{"compound": "ordered Hf0.5Zr0.5O2", "space_group": "P-1", "system": "Sr atom occupying a Hf lattice site, an ordered alloy", "method": "r2SCAN meta-GGA", "Bader charge of the Sr atom (defect charge 0) [e]": 1.58, "Bader charge of the Sr atom (defect charge -2) [e]": 1.57}
{"compound": "SrF2(111)", "system": "top Sr atom (originally bonded to 7 F) carrying 1 I (the surface has 1 F fewer), 1.29 nm² cell", "method": "r2SCAN+rVV10", "Bader charge of the Sr atom [e]": 1.69, "outward displacement of the Sr atom [Å]": 0.01, "length of the Sr atom's shortest bond to the surface [Å]": 2.44, "number of the Sr atom's remaining bonds to the surface": 6}